{"compound": "H-terminated Si(110) except at the reaction site", "system": "reaction Br* + H* → HBr(g) (recombinative desorption) at two bonded surface atoms (Si-Br and Si-H), surface supercell of 1.25 nm²", "method": "RPBE//r²SCAN+rVV10", "remark": "not checked against measurements", "ΔE_rxn (separated products) [eV]": 2.45, "reaction energy with products still adsorbed [eV]": 2.36, "ΔE_des of the gaseous product [eV]": 0.09}
{"compound": "Si(001) surface with a 2×1 surface unit cell and H termination", "system": "reaction SiHSiH3(g) + H* → SiH2(SiH3)* (insertion in a surface bond) at a surface Ge atom next to Ge, surface supercell of 2.36 nm²", "method": "rev-vdW-DF2//r²SCAN+rVV10", "remark": "not checked against measurements; a structure isn't fully relaxed", "reaction energy relative to the separated reactants [eV]": -2.91}
{"compound": "the gas-phase reaction ReO3(NH2) → ReO3 + NH2", "method": "PBE0-D3(BJ)", "r(Re-N), leaving ligand, reactant geometry [Å]": 1.905, "total Wiberg-Mayer bond index to the leaving ligand": 0.93, "relaxed force constant of the bond that breaks [N/m]": 448, "QTAIM charge of the leaving ligand in the reactant [e]": -0.37, "electronic dissociation energy to unrelaxed fragments [kJ/mol]": 416}
{"compound": "unsupported 4-cation-layer (011) slab cleaved from ferroelectric o-Hf0.5Zr0.5O2 (Pca21)", "system": "c-axis polarization, alternating hafnium and zirconium planes, uptake of 3 H2O per face, negative face gaining 1 H⁺ from the positive face, both per 37 Å² cell", "method": "r²SCAN+rVV10", "remark": "not checked against measurements", "layer-averaged bond length for cation layer 1 (layer 1 at the positive polar face) [Å]": 2.129, "layer-averaged bond length for cation layer 2 (layer 1 at the positive polar face) [Å]": 2.140, "layer-averaged bond length for cation layer 3 (layer 1 at the positive polar face) [Å]": 2.137, "layer-averaged bond length for cation layer 4 (layer 1 at the positive polar face) [Å]": 2.126}